| Crystal | System | Theory | Remark | Activation energy for diffusion [eV] |
|---|---|---|---|---|
| an extra F atom in amorphous Ti47N33O20 | in one cell, at the highest saddle of the easiest endless path, with nearby atoms Ti 2.01, Ti 2.16, O 2.28, Ti 2.42, Ti 2.47 Å away, without zero-point energy | RPBE on rescaled r2SCAN geometries | not checked against measurements; the glass itself settled at a saddle, which makes this unsure; a cell of the glass isn't fully settled; the settled glass's own saddles weren't calculated, which makes the barrier unsure; a most stable site has a host atom moved to another place, and a lower one may have been missed; for H in metallic glasses such barriers are mostly above the measured ones; a learned potential made the glass | 2.35 |